Computed values

When a zirconium substitutional (Zr_C) in carbon (space group Fd-3m) (charge -1, spin 1/2, about D2d symmetry, nucleus: C with 3 C at 1.48 to 1.49 Å and 1 Zr at 1.93 Å, 1.93 Å from the atom with the most spin, mean of 4 alike) is calculated with DD-PBE0 on HSE06 geometries, the ¹³C Fermi contact term a is -8.80 MHz, the dipolar part of the ¹³C hyperfine interaction, (A∥ − A_iso)/2 is -0.53 MHz and the Voronoi spin population of the atom is 0.026 electrons.

We ran PBEsol on HSE06 geometries on the boron–scandium complex (B_Si–Sc_Si) in 4H-carborundum (4H polytype, charge -1, spin 1/2, on the hexagonal site of Si and the quasi-cubic site of Si, about Cs symmetry, nucleus: C with 4 Si at 1.87 to 1.90 Å, 2.81 Å from the atom with the most spin, mean of 2 alike) and found that its ¹³C Fermi contact term a is 12.4 MHz, its dipolar part of the ¹³C hyperfine interaction, (A∥ − A_iso)/2 is 5.58 MHz and its Voronoi spin population of the atom is 0.051 electrons.